Relaxed structures from a DFT study of Co on Bi's site in BiSbTe3 (P2/m)

They can include metastable forms and reference structures, such as a clean host or a free molecule. Learned potentials proposed many of the starting structures, and made any amorphous part.

A periodic cell (Bi9CoSb10Te30), relaxed in r2SCAN+rVV10:
50
Lattice="-7.5259 8.6777 0.0044 5.0161 4.3389 10.3884 2.5098 8.6777 -10.3928" pbc="T T T"
Sb 1.346 10.812 -8.43
Bi -2.473 13.071 -8.351
Te -3.562 15.593 -7.04
Te 0.116 8.67 -6.717
Te 0.137 12.991 -6.694
Te -1.205 6.508 -3.751
Te -1.198 10.857 -3.751
Te 2.448 8.679 -3.681
Te 2.507 12.975 -3.678
Te -5.081 13.073 -3.677
Te -1.218 15.135 -3.685
Sb 1.251 6.509 -1.978
Bi -2.502 8.677 -2.022
Sb 1.253 10.8 -1.972
Sb -6.301 10.866 -1.991
Bi -2.495 13.003 -2.019
Bi 5.027 12.972 -1.992
Bi -2.501 17.327 -1.977
Sb 1.269 15.146 -1.919
Te -0.026 4.351 -0.03
Te 0.003 8.688 0.015
Te 3.757 10.856 0.02
Te -0.003 12.993 0.023
Te -3.751 15.175 0.024
Te 3.765 15.178 0.003
Te 0.036 17.332 0.005
Te -7.279 8.68 0.142
Te -3.913 6.76 0.193
Te -3.913 10.604 0.182
Co -5.031 8.682 1.709
Bi 2.486 4.311 2.008
Sb -1.318 6.505 1.996
Sb -1.318 10.838 1.992
Sb 6.335 10.906 1.978
Sb -1.228 15.215 2.042
Bi 2.472 8.668 2.101
Bi 2.472 13.034 2.079
Te -2.945 8.66 3.292
Te 1.454 1.773 3.375
Te 5.149 8.697 3.706
Te -2.461 13.004 3.69
Te 1.156 6.482 3.785
Te 1.153 10.821 3.792
Te 1.212 15.235 3.797
Te 3.772 6.528 6.647
Te -0.141 8.662 6.703
Te -3.687 10.825 6.675
Te -0.097 13.041 6.706
Bi 2.499 8.668 8.318
Sb -1.264 10.841 8.403

A periodic cell (Bi9CoSb10Te30, atomic moments summing to 1.9 μB), relaxed in r2SCAN+rVV10 with forces of up to 0.14 eV/Å left:
50
Lattice="-7.5259 8.6777 0.0044 5.0161 4.3389 10.3884 2.5098 8.6777 -10.3928" pbc="T T T"
Sb 1.327 10.813 -8.45
Bi -2.484 13.069 -8.358
Te -3.584 15.541 -6.997
Te 0.101 8.677 -6.734
Te 0.11 12.989 -6.699
Te -1.211 6.514 -3.756
Te -1.224 10.843 -3.754
Te 2.429 8.682 -3.687
Te 2.461 12.989 -3.69
Te -5.096 13.054 -3.681
Te -1.25 15.133 -3.72
Sb 1.242 6.508 -1.981
Bi -2.507 8.673 -2.012
Sb 1.25 10.815 -1.992
Sb -6.299 10.869 -1.964
Bi -2.507 12.995 -2.024
Bi 5.068 12.986 -1.987
Sb 1.27 15.122 -1.963
Bi -2.506 17.327 -2.006
Te -0.017 4.346 -0.042
Te -7.473 8.682 0.007
Te 0.005 8.684 0.014
Te 3.748 10.85 0.004
Te 0 13.004 0.004
Te -3.762 15.176 0.017
Te 3.743 15.192 -0.018
Te 0.012 17.334 0.008
Te -3.918 6.749 0.216
Te -3.906 10.617 0.194
Co -4.941 8.677 1.837
Sb 6.333 10.905 1.949
Bi 2.491 4.3 2.002
Sb -1.227 15.214 2.021
Sb -1.283 6.532 2.056
Bi 2.481 8.661 2.075
Sb -1.274 10.827 2.061
Bi 2.477 13.047 2.062
Te 1.421 1.804 3.398
Te -2.67 8.658 3.488
Te 5.14 8.711 3.684
Te -2.46 12.995 3.704
Te 1.184 6.47 3.792
Te 1.191 10.839 3.788
Te 1.203 15.219 3.789
Te 3.781 6.546 6.631
Te -3.711 10.831 6.65
Te -0.123 8.676 6.694
Te -0.091 13.027 6.716
Bi 2.497 8.669 8.313
Sb -1.274 10.838 8.39

A periodic cell (Bi9CoSb10Te30, atomic moments summing to 3.4 μB), relaxed in r2SCAN+rVV10 with forces of up to 0.11 eV/Å left:
50
Lattice="-7.5259 8.6777 0.0044 5.0161 4.3389 10.3884 2.5098 8.6777 -10.3928" pbc="T T T"
Sb 1.339 10.831 -8.417
Bi -2.489 13.076 -8.345
Te -3.649 15.439 -6.897
Te 0.111 8.679 -6.711
Te 0.104 12.997 -6.693
Te -1.217 6.517 -3.759
Te -1.219 10.844 -3.757
Te 2.435 8.674 -3.707
Te -5.105 13.033 -3.688
Te 2.475 12.984 -3.682
Te -1.235 15.134 -3.722
Sb 1.246 6.498 -2.005
Bi -2.504 8.676 -2.033
Sb 1.274 10.82 -1.996
Sb -6.309 10.86 -1.991
Bi -2.522 12.966 -1.996
Bi 5.077 12.99 -1.99
Sb 1.256 15.122 -1.972
Bi -2.491 17.32 -2.029
Te -0.01 4.34 -0.035
Te 0 8.67 0.006
Te 3.748 10.841 0
Te 0.005 13.002 -0.004
Te -3.762 15.182 0.007
Te 3.744 15.182 -0.013
Te 0.015 17.338 0.001
Te -3.869 6.658 0.114
Te -7.428 8.675 0.055
Te -3.853 10.705 0.117
Co -4.969 8.687 1.883
Bi 2.476 4.311 2.036
Sb -1.306 6.542 2.03
Sb -1.303 10.818 2.024
Sb 6.362 10.908 1.984
Sb -1.229 15.213 2.015
Bi 2.488 8.68 2.08
Bi 2.489 13.023 2.051
Te 1.354 1.927 3.504
Te -2.691 8.665 3.474
Te 5.137 8.688 3.691
Te -2.457 12.986 3.697
Te 1.177 6.483 3.778
Te 1.18 10.831 3.777
Te 1.216 15.212 3.769
Te 3.771 6.543 6.649
Te -3.707 10.837 6.633
Te -0.111 8.682 6.699
Te -0.09 13.038 6.685
Bi 2.472 8.707 8.365
Sb -1.259 10.843 8.364

A periodic cell (Bi9CoSb10Te30, charge +2, atomic moments summing to 3.3 μB), relaxed in r2SCAN+rVV10 with forces of up to 0.17 eV/Å left:
50
Lattice="-7.5259 8.6777 0.0044 5.0161 4.3389 10.3884 2.5098 8.6777 -10.3928" pbc="T T T"
Sb 1.299 10.83 -8.424
Bi -2.49 13.07 -8.339
Te -3.607 15.524 -6.944
Te 0.092 8.67 -6.709
Te 0.12 12.981 -6.677
Te -1.198 6.526 -3.77
Te -1.212 10.854 -3.773
Te 2.435 8.667 -3.688
Te 2.484 12.98 -3.699
Te -5.08 13.051 -3.687
Te -1.243 15.134 -3.727
Sb 1.24 6.496 -1.985
Bi -2.495 8.672 -2.049
Sb 1.243 10.808 -2.019
Sb -6.288 10.885 -1.994
Bi -2.506 12.995 -2.012
Bi 5.07 12.985 -2.002
Sb 1.252 15.137 -1.987
Bi -2.505 17.338 -2
Te -0.022 4.319 -0.041
Te -7.421 8.662 0.049
Te 0.001 8.664 0.021
Te 3.758 10.849 0.004
Te 0.003 13.012 0.007
Te -3.76 15.177 0.022
Te 3.752 15.191 -0.004
Te 0.023 17.352 0.017
Te -3.899 6.727 0.199
Te -3.907 10.637 0.162
Co -5.054 8.656 1.737
Bi 2.473 4.296 2.005
Sb 6.34 10.92 1.975
Sb -1.227 15.213 2.031
Sb -1.284 6.576 2.087
Bi 2.489 8.685 2.096
Sb -1.298 10.817 2.081
Bi 2.468 13.037 2.073
Te 1.389 1.802 3.416
Te -2.671 8.66 3.538
Te 5.144 8.703 3.707
Te -2.474 12.999 3.704
Te 1.179 6.475 3.802
Te 1.173 10.832 3.805
Te 1.199 15.207 3.798
Te 3.786 6.543 6.62
Te -3.687 10.838 6.639
Te -0.096 8.683 6.654
Te -0.074 13.032 6.679
Bi 2.503 8.665 8.306
Sb -1.253 10.846 8.344

A periodic cell (Bi9CoSb10Te30, charge +2), relaxed in r2SCAN+rVV10:
50
Lattice="-7.5259 8.6777 0.0044 5.0161 4.3389 10.3884 2.5098 8.6777 -10.3928" pbc="T T T"
Sb 1.318 10.82 -8.405
Bi -2.493 13.042 -8.354
Te -3.6 15.554 -7.034
Te 0.107 8.679 -6.694
Te 0.12 13.002 -6.677
Te -1.195 6.525 -3.772
Te -1.191 10.868 -3.779
Te 2.452 8.657 -3.733
Te -5.1 13.018 -3.689
Te 2.497 12.975 -3.717
Te -1.222 15.151 -3.711
Bi 5.008 12.973 -2.079
Sb 1.249 6.482 -2.017
Bi -2.487 8.689 -2.046
Sb 1.263 10.767 -2.011
Sb -6.302 10.865 -1.99
Bi -2.478 13.024 -2.041
Bi -2.504 17.335 -2.013
Sb 1.263 15.158 -1.917
Te -0.021 4.355 -0.027
Te 0.01 8.676 0.009
Te 3.747 10.853 -0.006
Te 0.001 12.999 0.007
Te -3.746 15.176 0.016
Te 3.764 15.176 -0.017
Te 0.033 17.347 -0.01
Te -3.906 6.759 0.209
Te -7.245 8.674 0.226
Te -3.928 10.589 0.225
Co -5.025 8.66 1.75
Bi 2.475 4.324 2.024
Sb -1.323 6.522 2.036
Sb -1.321 10.835 1.983
Sb 6.321 10.923 1.978
Sb -1.257 15.208 2.037
Bi 2.487 8.689 2.118
Bi 2.455 13.03 2.097
Te -2.928 8.669 3.325
Te 1.443 1.77 3.375
Te 5.142 8.686 3.724
Te -2.457 13.001 3.681
Te 1.151 6.49 3.823
Te 1.153 10.82 3.812
Te 1.192 15.216 3.807
Te 3.776 6.556 6.61
Te -3.653 10.826 6.639
Te -0.113 8.719 6.721
Te -0.094 13.059 6.704
Bi 2.502 8.669 8.329
Sb -1.253 10.862 8.413

A periodic cell (Bi9CoSb10Te30, charge +4), relaxed in r2SCAN+rVV10 with forces of up to 0.12 eV/Å left:
50
Lattice="-7.5259 8.6777 0.0044 5.0161 4.3389 10.3884 2.5098 8.6777 -10.3928" pbc="T T T"
Sb 1.236 11.052 -8.706
Bi -2.448 12.955 -8.381
Te 3.69 10.14 -7.063
Te -3.548 15.348 -7.001
Te 0.184 12.978 -6.745
Te 1.037 9.022 -6.516
Te -1.203 6.623 -3.816
Te -1.17 10.858 -3.74
Te 2.488 12.963 -3.699
Te -5.103 13.069 -3.74
Te -1.244 15.105 -3.694
Te 2.542 8.699 -3.624
Sb -6.309 10.88 -2.109
Bi -2.562 12.974 -2.094
Bi 5.026 12.962 -2.071
Sb 1.27 15.123 -2.057
Sb 1.17 6.564 -2.046
Bi -2.5 8.7 -1.99
Bi -2.383 17.402 -1.981
Sb 1.236 10.817 -1.902
Te -0.008 4.445 -0.09
Te 3.77 15.164 -0.123
Te 0.013 8.662 -0.004
Te 3.811 10.859 0.011
Te -7.276 8.597 0.139
Te -0.01 12.993 0.087
Te -3.753 15.137 0.099
Te -0.001 17.352 0.124
Te -3.921 6.725 0.202
Te -4.026 10.529 0.365
Co -5.137 8.534 1.77
Bi 2.511 4.516 1.95
Sb 6.421 10.895 1.929
Sb -1.328 6.572 2.031
Bi 2.261 12.96 2.026
Sb -1.475 10.789 2.051
Bi 2.477 8.742 2.161
Sb -1.285 15.247 2.181
Te -3.024 8.614 3.367
Te -2.533 12.945 3.744
Te 1.135 6.553 3.806
Te 5.113 8.703 3.789
Te 1.125 10.834 3.844
Te 1.213 15.181 3.826
Te 3.778 6.555 6.578
Te -3.656 10.79 6.631
Te -0.144 8.673 6.668
Te -0.093 13.031 6.691
Bi 2.465 8.683 8.241
Sb -1.239 10.888 8.42

A periodic cell (Bi9CoSb10Te30, charge +4, atomic moments summing to 2.7 μB), relaxed in r2SCAN+rVV10 with forces of up to 0.16 eV/Å left:
50
Lattice="-7.5259 8.6777 0.0044 5.0161 4.3389 10.3884 2.5098 8.6777 -10.3928" pbc="T T T"
Sb 1.319 10.806 -8.385
Bi -2.484 13.05 -8.366
Te -3.541 15.611 -7.032
Te 0.103 8.669 -6.685
Te 0.159 12.975 -6.703
Te -1.195 6.552 -3.763
Te -1.192 10.855 -3.776
Te 2.462 8.645 -3.694
Te 2.481 12.958 -3.712
Te -1.201 15.135 -3.694
Te -5.1 13.032 -3.648
Bi 4.999 12.983 -2.061
Sb 1.237 6.495 -1.959
Bi -2.489 8.681 -2.031
Sb -6.283 10.835 -2.041
Sb 1.236 10.774 -2.022
Bi -2.477 13.015 -2.014
Bi -2.492 17.356 -1.963
Sb 1.263 15.165 -1.934
Te -0.029 4.344 0.008
Te 0.007 8.691 0.017
Te 3.788 10.881 0.024
Te 0 13.006 0.04
Te -3.753 15.168 0.029
Te 3.818 15.183 0.009
Te 0.04 17.33 0.021
Te -3.917 6.784 0.209
Te -7.214 8.635 0.227
Te -3.987 10.582 0.201
Co -5.063 8.673 1.67
Bi 2.494 4.326 2.044
Sb -1.307 6.527 1.991
Sb -1.331 10.847 1.984
Sb 6.315 10.922 2.006
Sb -1.228 15.205 2.035
Bi 2.482 8.678 2.112
Bi 2.446 13.032 2.109
Te -3.012 8.681 3.302
Te 1.461 1.73 3.38
Te 5.158 8.706 3.708
Te -2.44 13.008 3.692
Te 1.151 6.508 3.815
Te 1.123 10.82 3.792
Te 1.197 15.237 3.819
Te 3.766 6.562 6.594
Te -3.648 10.817 6.642
Te -0.13 8.691 6.687
Te -0.091 13.019 6.69
Bi 2.521 8.673 8.312
Sb -1.254 10.817 8.359

A periodic cell (Bi9CoSb10Te30, charge -2, atomic moments summing to 1.9 μB), relaxed in r2SCAN+rVV10 with forces of up to 0.29 eV/Å left:
50
Lattice="-7.5259 8.6777 0.0044 5.0161 4.3389 10.3884 2.5098 8.6777 -10.3928" pbc="T T T"
Sb 1.358 10.843 -8.414
Bi -2.494 13.085 -8.344
Te -3.641 15.44 -6.897
Te 0.134 8.675 -6.719
Te 0.107 13.016 -6.687
Te -1.225 6.507 -3.747
Te 2.431 8.678 -3.709
Te -1.231 10.841 -3.748
Te -5.105 13.042 -3.688
Te 2.474 12.972 -3.687
Te -1.235 15.117 -3.71
Sb 1.242 6.5 -2.003
Bi -2.528 8.676 -2.012
Sb 1.284 10.831 -1.993
Sb -6.322 10.868 -1.98
Sb 1.264 15.113 -1.984
Bi -2.48 17.297 -2.022
Bi -2.554 12.915 -1.945
Bi 5.107 13.006 -1.936
Te -0.002 4.332 -0.054
Te -0.001 8.673 0
Te 3.745 10.833 -0.006
Te 0.018 13.019 -0.024
Te -3.756 15.191 -0.007
Te 3.751 15.178 -0.03
Te 0.013 17.33 -0.008
Te -3.874 6.664 0.096
Te -7.407 8.682 0.061
Te -3.838 10.717 0.096
Bi 2.461 4.311 2.036
Sb -1.316 6.559 2.009
Co -4.989 8.687 1.983
Sb -1.308 10.806 1.992
Sb 6.384 10.887 1.99
Bi 2.508 13.024 2.021
Sb -1.233 15.198 1.992
Bi 2.489 8.678 2.056
Te -2.708 8.68 3.449
Te 1.363 1.934 3.488
Te 5.142 8.674 3.681
Te -2.451 12.975 3.687
Te 1.168 6.5 3.772
Te 1.199 10.841 3.756
Te 1.213 15.207 3.76
Te -3.709 10.839 6.647
Te 3.763 6.544 6.682
Te -0.116 8.688 6.682
Te -0.097 13.027 6.683
Bi 2.425 8.742 8.415
Sb -1.26 10.839 8.368

A periodic cell (Bi9CoSb10Te30, charge -1, atomic moments summing to 1.1 μB), relaxed in r2SCAN+rVV10 with forces of up to 0.14 eV/Å left:
50
Lattice="-7.5259 8.6777 0.0044 5.0161 4.3389 10.3884 2.5098 8.6777 -10.3928" pbc="T T T"
Sb 1.348 10.823 -8.458
Bi -2.473 13.088 -8.361
Te -3.571 15.57 -7.028
Te 0.115 8.682 -6.736
Te 0.121 12.987 -6.707
Te -1.217 6.511 -3.758
Te 2.431 8.686 -3.69
Te -1.228 10.844 -3.745
Te 2.473 12.975 -3.686
Te -5.085 13.068 -3.683
Te -1.259 15.118 -3.7
Sb 1.243 6.513 -1.993
Bi -2.52 8.673 -2.02
Sb 1.268 10.828 -1.987
Sb -6.299 10.881 -1.97
Bi -2.509 12.973 -1.998
Bi 5.09 12.988 -1.963
Sb 1.271 15.116 -1.968
Bi -2.498 17.324 -2.005
Te -0.022 4.342 -0.063
Te -7.445 8.676 0.01
Te -0.007 8.681 0.012
Te 3.747 10.849 0
Te 0.002 13.002 -0.002
Te -3.764 15.179 0.006
Te 3.741 15.192 -0.028
Te 0.017 17.33 0.004
Te -3.923 6.756 0.193
Te -3.903 10.62 0.171
Co -4.959 8.689 1.8
Bi 2.477 4.297 1.997
Sb -1.297 6.546 2.035
Sb -1.293 10.809 2.039
Sb 6.363 10.91 1.962
Sb -1.224 15.21 2.015
Bi 2.484 8.664 2.072
Bi 2.485 13.041 2.053
Te 1.429 1.802 3.376
Te -2.694 8.659 3.446
Te 5.149 8.699 3.682
Te -2.473 12.987 3.689
Te 1.176 6.473 3.781
Te 1.188 10.834 3.775
Te 1.208 15.222 3.776
Te 3.762 6.539 6.637
Te -0.137 8.667 6.68
Te -3.719 10.833 6.652
Te -0.104 13.027 6.699
Bi 2.477 8.672 8.31
Sb -1.268 10.841 8.385

A periodic cell (Bi9CoSb10Te30, charge -1, atomic moments summing to 2.7 μB), relaxed in r2SCAN+rVV10:
50
Lattice="-7.5259 8.6777 0.0044 5.0161 4.3389 10.3884 2.5098 8.6777 -10.3928" pbc="T T T"
Sb 1.339 10.827 -8.424
Bi -2.485 13.083 -8.358
Te -3.672 15.43 -6.905
Te 0.116 8.672 -6.726
Te 0.105 13.003 -6.706
Te -1.22 6.51 -3.745
Te 2.433 8.682 -3.699
Te -1.227 10.838 -3.742
Te -5.099 13.04 -3.68
Te 2.475 12.987 -3.678
Te -1.239 15.127 -3.702
Sb 1.241 6.503 -2
Bi -2.518 8.674 -2.016
Sb 1.268 10.827 -1.998
Sb -6.311 10.859 -1.983
Bi -2.536 12.948 -1.972
Bi 5.084 12.989 -1.968
Sb 1.258 15.129 -1.978
Bi -2.489 17.315 -2.019
Te -0.007 4.342 -0.042
Te 0 8.674 -0.001
Te 3.749 10.843 0.002
Te 0.01 13.007 -0.004
Te -3.76 15.185 0.008
Te 3.749 15.184 -0.013
Te 0.018 17.333 0
Te -3.865 6.655 0.098
Te -7.424 8.677 0.059
Te -3.839 10.714 0.106
Bi 2.486 4.312 2.023
Sb -1.301 6.539 2.006
Co -4.98 8.677 1.953
Sb -1.295 10.823 1.994
Sb 6.346 10.887 1.974
Bi 2.492 13.025 2.039
Sb -1.227 15.208 2.006
Bi 2.485 8.68 2.062
Te 1.353 1.94 3.491
Te -2.682 8.672 3.451
Te 5.131 8.682 3.682
Te -2.449 12.982 3.686
Te 1.179 6.489 3.756
Te 1.187 10.84 3.759
Te 1.224 15.219 3.757
Te 3.768 6.542 6.676
Te -0.113 8.683 6.705
Te -3.706 10.833 6.65
Te -0.093 13.029 6.694
Bi 2.462 8.716 8.386
Sb -1.259 10.841 8.382

A periodic cell (Bi9CoSb10Te30, charge +1, atomic moments summing to 2.7 μB), relaxed in r2SCAN+rVV10 with forces of up to 0.10 eV/Å left:
50
Lattice="-7.5259 8.6777 0.0044 5.0161 4.3389 10.3884 2.5098 8.6777 -10.3928" pbc="T T T"
Sb 1.321 10.816 -8.451
Bi -2.486 13.067 -8.333
Te -3.618 15.518 -6.942
Te 0.109 8.675 -6.723
Te 0.114 12.984 -6.687
Te -1.208 6.531 -3.769
Te -1.211 10.847 -3.754
Te 2.439 8.68 -3.69
Te 2.463 12.984 -3.7
Te -5.088 13.054 -3.696
Te -1.242 15.141 -3.73
Sb 1.244 6.502 -1.994
Bi -2.5 8.683 -2.042
Sb 1.257 10.812 -1.986
Sb -6.301 10.878 -1.991
Bi -2.504 12.992 -2.019
Bi 5.071 12.984 -2.005
Sb 1.255 15.123 -1.96
Bi -2.495 17.33 -2.012
Te -0.023 4.341 -0.05
Te 3.756 6.494 0.019
Te -7.45 8.669 0.021
Te -0.001 8.676 0.011
Te 3.75 10.849 0.006
Te -0.001 13.001 0.003
Te 3.741 15.197 -0.007
Te 0.02 17.335 0.009
Te -3.9 6.716 0.197
Te -3.904 10.652 0.162
Co -4.967 8.662 1.799
Bi 2.487 4.311 2.014
Sb 6.341 10.915 1.959
Sb -1.234 15.22 2.032
Sb -1.296 6.541 2.078
Bi 2.49 8.674 2.1
Sb -1.289 10.816 2.078
Bi 2.479 13.032 2.07
Te 1.41 1.816 3.415
Te -2.656 8.665 3.532
Te 5.141 8.702 3.697
Te -2.472 12.995 3.707
Te 1.187 6.471 3.805
Te 1.184 10.831 3.81
Te 1.21 15.208 3.789
Te 3.771 6.546 6.614
Te -3.703 10.829 6.634
Te -0.125 8.675 6.676
Te -0.098 13.038 6.683
Bi 2.493 8.676 8.304
Sb -1.272 10.846 8.358

A periodic cell (Bi9CoSb10Te30, charge +1, atomic moments summing to 4 μB), relaxed in r2SCAN+rVV10:
50
Lattice="-7.5259 8.6777 0.0044 5.0161 4.3389 10.3884 2.5098 8.6777 -10.3928" pbc="T T T"
Sb 1.362 10.83 -8.404
Bi -2.491 13.066 -8.347
Te -3.649 15.423 -6.878
Te 0.116 8.677 -6.703
Te 0.1 12.999 -6.692
Te -1.205 6.518 -3.761
Te -1.207 10.849 -3.76
Te 2.439 8.673 -3.714
Te -5.095 13.023 -3.682
Te 2.489 12.99 -3.682
Te -1.227 15.133 -3.721
Sb 1.25 6.499 -2.011
Bi -2.499 8.674 -2.034
Sb 1.27 10.815 -2.009
Sb -6.298 10.853 -2.022
Bi -2.525 12.958 -1.986
Bi 5.071 12.984 -1.989
Sb 1.25 15.132 -1.983
Bi -2.49 17.319 -2.028
Te -0.015 4.334 -0.025
Te -0.004 8.665 0.013
Te 3.759 10.837 0.004
Te 0.007 13.001 0.012
Te -3.761 15.183 0.009
Te 3.758 15.173 -0.005
Te 0.014 17.347 0.019
Te -3.867 6.641 0.096
Te -7.385 8.674 0.12
Te -3.852 10.716 0.103
Co -5.025 8.677 1.885
Bi 2.475 4.322 2.033
Sb -1.329 6.543 2.018
Sb -1.323 10.85 2.006
Sb 6.37 10.899 1.999
Sb -1.234 15.223 2.026
Bi 2.479 8.687 2.082
Bi 2.489 13.023 2.055
Te -2.744 8.68 3.44
Te 1.365 1.946 3.525
Te 5.128 8.691 3.706
Te -2.469 12.993 3.703
Te 1.159 6.492 3.768
Te 1.16 10.832 3.773
Te 1.215 15.21 3.775
Te 3.776 6.537 6.647
Te -3.703 10.838 6.62
Te -0.1 8.676 6.687
Te -0.079 13.037 6.664
Sb -1.245 10.833 8.319
Bi 2.482 8.705 8.378

A periodic cell (Bi9CoSb10Te30, charge +1, atomic moments summing to 0.7 μB), relaxed in r2SCAN+rVV10:
50
Lattice="-7.5259 8.6777 0.0044 5.0161 4.3389 10.3884 2.5098 8.6777 -10.3928" pbc="T T T"
Sb 1.336 10.813 -8.42
Bi -2.481 13.057 -8.352
Te -3.576 15.575 -7.033
Te 0.112 8.677 -6.703
Te 0.132 12.994 -6.685
Te -1.2 6.514 -3.761
Te -1.197 10.862 -3.761
Te 2.449 8.669 -3.704
Te -5.086 13.047 -3.682
Te 2.503 12.974 -3.691
Te -1.22 15.142 -3.698
Sb 1.252 6.496 -1.994
Bi -2.493 8.679 -2.031
Sb 1.256 10.785 -1.986
Sb -6.298 10.863 -1.983
Bi -2.488 13.013 -2.027
Bi 5.024 12.971 -2.034
Bi -2.5 17.332 -1.993
Sb 1.264 15.151 -1.914
Te -0.025 4.351 -0.027
Te 0.008 8.681 0.015
Te 3.753 10.854 0.009
Te -0.002 12.996 0.019
Te -3.75 15.179 0.02
Te 3.765 15.173 -0.006
Te 0.035 17.342 0.001
Te -3.907 6.763 0.201
Te -7.268 8.676 0.171
Te -3.916 10.594 0.199
Co -5.031 8.672 1.727
Bi 2.481 4.316 2.014
Sb -1.318 6.512 2.014
Sb -1.318 10.839 1.993
Sb 6.329 10.917 1.981
Sb -1.241 15.215 2.04
Bi 2.477 8.679 2.11
Bi 2.465 13.032 2.086
Te -2.938 8.663 3.306
Te 1.451 1.77 3.379
Te 5.146 8.697 3.715
Te -2.458 13.003 3.688
Te 1.154 6.484 3.803
Te 1.15 10.821 3.804
Te 1.202 15.226 3.801
Te 3.777 6.54 6.629
Te -0.129 8.685 6.713
Te -3.667 10.823 6.656
Te -0.094 13.048 6.71
Bi 2.503 8.667 8.322
Sb -1.259 10.848 8.409

A periodic cell (Bi9CoSb10Te30, charge +3, atomic moments summing to 0.7 μB), relaxed in r2SCAN+rVV10 with forces of up to 0.11 eV/Å left:
50
Lattice="-7.5259 8.6777 0.0044 5.0161 4.3389 10.3884 2.5098 8.6777 -10.3928" pbc="T T T"
Sb 1.254 11.024 -8.745
Bi -2.439 12.961 -8.375
Te 3.683 10.127 -7.068
Te -3.529 15.369 -7.001
Te 0.194 12.966 -6.762
Te 1.009 9.017 -6.576
Te -1.199 6.61 -3.798
Te -1.168 10.847 -3.731
Te 2.49 12.971 -3.692
Te -5.098 13.07 -3.718
Te -1.241 15.105 -3.677
Te 2.551 8.728 -3.584
Sb -6.311 10.875 -2.081
Bi -2.557 12.961 -2.088
Sb 1.269 15.114 -2.053
Sb 1.181 6.569 -2.013
Bi -2.5 8.69 -1.979
Bi 5.044 12.961 -2.029
Sb 1.26 10.813 -1.909
Bi -2.403 17.394 -1.948
Te -0.005 4.477 -0.114
Te 3.765 15.157 -0.11
Te 0.015 8.685 -0.004
Te 3.809 10.865 0.031
Te -7.307 8.608 0.087
Te -0.013 13.02 0.102
Te -3.753 15.144 0.103
Te 0.01 17.332 0.126
Te -3.923 6.723 0.191
Te -4.031 10.533 0.342
Co -5.135 8.537 1.749
Bi 2.505 4.505 1.943
Sb 6.433 10.884 1.934
Sb -1.336 6.56 2.004
Sb -1.478 10.798 2.05
Bi 2.261 12.969 2.028
Bi 2.472 8.736 2.162
Sb -1.271 15.253 2.168
Te -3.033 8.622 3.353
Te -2.539 12.953 3.747
Te 1.131 6.542 3.791
Te 5.122 8.729 3.784
Te 1.111 10.834 3.839
Te 1.217 15.194 3.831
Te 3.776 6.542 6.601
Te -3.673 10.787 6.65
Te -0.148 8.659 6.65
Te -0.093 13.031 6.698
Bi 2.462 8.682 8.234
Sb -1.243 10.871 8.399

A periodic cell (Bi9CoSb10Te30, charge +3, atomic moments summing to 3.9 μB), relaxed in r2SCAN+rVV10:
50
Lattice="-7.5259 8.6777 0.0044 5.0161 4.3389 10.3884 2.5098 8.6777 -10.3928" pbc="T T T"
Sb 1.32 10.825 -8.438
Bi -2.491 13.054 -8.343
Te -3.597 15.536 -6.956
Te 0.112 8.683 -6.722
Te 0.153 12.957 -6.703
Te -1.19 6.535 -3.773
Te -1.206 10.837 -3.758
Te 2.443 8.669 -3.683
Te 2.474 12.98 -3.715
Te -1.241 15.115 -3.729
Te -5.102 13.033 -3.65
Sb 1.237 6.507 -1.975
Bi -2.498 8.672 -2.042
Sb 1.252 10.81 -2.01
Sb -6.295 10.866 -1.977
Bi -2.495 12.992 -2.007
Bi 5.04 12.987 -2.024
Sb 1.251 15.131 -1.992
Bi -2.504 17.337 -1.996
Te -0.039 4.331 -0.039
Te -7.402 8.653 0.047
Te -0.01 8.677 0.03
Te 3.785 10.857 0.004
Te 0.005 13.012 0.018
Te -3.758 15.175 0.027
Te 3.767 15.192 0.006
Te 0.036 17.336 0.016
Te -3.926 6.739 0.223
Te -3.924 10.625 0.17
Co -5.057 8.686 1.734
Bi 2.49 4.316 2.016
Sb 6.344 10.923 1.985
Sb -1.218 15.206 2.018
Sb -1.28 6.569 2.065
Bi 2.486 8.679 2.093
Sb -1.306 10.812 2.103
Bi 2.467 13.03 2.071
Te 1.412 1.81 3.422
Te -2.679 8.652 3.531
Te 5.169 8.727 3.682
Te -2.477 13.008 3.718
Te 1.193 6.483 3.795
Te 1.171 10.832 3.807
Te 1.191 15.192 3.795
Te 3.783 6.574 6.623
Te -3.707 10.833 6.627
Te -0.122 8.678 6.651
Te -0.107 13.032 6.678
Bi 2.489 8.686 8.306
Sb -1.274 10.828 8.317
